{"formula": "OsO2Cl2", "case": "iodine atom occupying a chlorine lattice site (I_Cl) in a sheet, 1 in every 8 substituted", "xc": "r²SCAN", "remark": "doubtful: the cells may be in different spin or electronic states, so their differences needn't come from the stated change", "mean density of states in a window of roughly ±0.4 eV centred on EF [states/eV per atom]": 0.545, "M_tot per cell [Bohr magnetons]": 3.575}
{"formula": "AgPtF6", "sg": "P-31c", "case": "neutral vacancy on the platinum sublattice (V_Pt), supercell of 48 atoms", "xc": "r2SCAN+SOC", "mean density of states in a window of roughly ±0.4 eV centred on EF [states/eV per atom]": 0.460}
{"formula": "Al6ZrSc2", "sg": "P6/mmm", "case": "hafnium atom occupying a zirconium lattice site (Hf_Zr), 1 in every 6 substituted", "xc": "GGA-PBEsol", "mean density of states in a window of roughly ±0.4 eV centred on EF [states/eV per atom]": 0.378}
{"formula": "AlGa4Y", "sg": "Pmma", "case": "cadmium atom occupying an aluminum lattice site (Cd_Al), 1 in every 4 substituted", "xc": "r2SCAN+SOC", "mean density of states in a window of roughly ±0.4 eV centred on EF [states/eV per atom]": 0.347}